Computed values

crystal & theory & work of separation [J m⁻²] & shortest distance across the interface [Å] & contact potential difference Φ(film) − Φ(substrate) [eV] \\
\hline
cubic TiW(100) [bcc (100)] on top of cubic ZrN(100) & r²SCAN+rVV10 & 4.84 & 2.09 & 1.58 \\